Simulation summary

r2SCAN+rVV10 predicts that Na4P2S7 (C2, No. 5) has an E_form of -0.89 eV atom⁻¹. r2SCAN+U gives Na2VIO7 (P-1, No. 2) a volume per atom of 12.4 Å³/atom. r²SCAN predicts that VCo2Pt2 (P4/m) has a volume per atom of 13.2 Å³/atom. r2SCAN+U gives chromium vanadate (Pna2_1, No. 33) a magnetic moment of 0.50 μ_B/atom. r²SCAN predicts that Rb2KAu2Cl (P-3m1, No. 164) has a volume per atom of 31.9 Å³/atom. r²SCAN gives Ba3Ti4F18 (P-1, No. 2) a crystallographic density D_x of 3.77 g cm⁻³, a signed distance to the hull of all other phases (positive above) of 5 meV atom⁻¹ and an energy of cohesion of 5.46 eV atom⁻¹. r2SCANh predicts that Ti3O3N2 (Cmcm, No. 63) has a magnetic moment of 0.00 μ_B/atom. r²SCAN gives K2Cu2Cd(CN)6 (C2/m, No. 12) a magnetic moment of 0.00 μ_B/atom. r2SCAN+rVV10 predicts that Ba4Al11Sn12 (I-43m, No. 217) has an E_form of -0.25 eV atom⁻¹. GGA-PBE gives beta-pyrochlore CsOs2O6 a crystallographic density D_x of 7.53 g cm⁻³, a signed distance to the hull of all other phases (positive above) of -58 meV atom⁻¹, an energy of cohesion of 5.27 eV atom⁻¹ and a Fermi-level density of states of 0.31 per eV per atom. HSE06 predicts that Na2O (Fm-3m) has a calculated E_gap of 3.50 eV. r²SCAN predicts that RbV2O4 (I4/mmm, No. 139) has a crystallographic density D_x of 3.78 g cm⁻³, a signed distance to the hull of all other phases (positive above) of 143 meV atom⁻¹, an energy of cohesion of 5.48 eV atom⁻¹ and a Fermi-level density of states of 0.24 per eV per atom.